## melt-quenched amorphous Al0.5Hf0.39Sc0.11O0.73N0.65
r2SCAN+rVV10 results
remark: a learned potential made the glass
specific mass: 6.33 g/cm3

## melt-quenched amorphous Al2O3-Sc2O3-SiO2-SrO (molar ratio 48.8:16.5:26.4:8.3)
a learned potential results
specific mass: 3.065 g/cm3
number density: 80.376 atoms/nm³
average cation coordination number: 4.746